Task: estimate the PBEsol result for the band of the Ge-H stretch of GeH2 bonded to C and Si (the lower in wavenumber of 2 such; one mode per cell) at the reacting site after the step GeH3CH3(g) → GeH2CH3* + H* (at the two atoms of one dimer (bare Si and bare Si)) on bare Si(001) slab with the (2×1) reconstruction (2.4 nm² surface cell) (remark: not checked against measurements; the product may have lower forms).
Answer: IR band intensity per simulation cell (electric field along the surface normal) 1.7 km/mol

Q: What does r2SCAN on HSE06 geometries give for an Ir interstitial in alpha-aluminum oxide (charge -2, spin 1/2, about C1 symmetry, nucleus: Al with 4 O at 1.78 to 1.92 Å and 1 Ir at 2.21 Å, 2.21 Å from the atom with the most spin) (remark: a lower, rearranged state exists; the isotropic part lacks core polarization)?
A: The ²⁷Al Fermi contact coupling A_iso is -13.0 MHz and the ²⁷Al anisotropic hyperfine constant b (A∥ = a + 2b) is 0.75 MHz.

Q: What does binary-encounter-Bethe (BEB) theory on Hartree-Fock orbitals with an ωB97M-V threshold give for gaseous WF3 (name: tungsten trifluoride) (remark: not checked against measurements; a ground state's spin is unsure)?
A: The Maxwellian-averaged ionization rate coefficient at an electron temperature of 2 eV is 1.7e-16 m³/s, the Maxwellian-averaged ionization rate coefficient at an electron temperature of 3 eV is 1.2e-15 m³/s, the Maxwellian-averaged ionization rate coefficient at an electron temperature of 5 eV is 7.1e-15 m³/s and the Maxwellian-averaged ionization rate coefficient at an electron temperature of 10 eV is 3.9e-14 m³/s.

Q: What does RPBE//r2SCAN+rVV10 give for the reaction Ni* + 2 F* + HBr(g) → Ni vacancy + NiFBr(g) + HF(g) at a top Ni atom (originally bonded to 5 F) on NiF2(110) (1.20 nm² cell) (remark: r2SCAN+rVV10 missed its lab check on which materials etch)?
A: The total reaction energy per atom removed is 2.00 eV.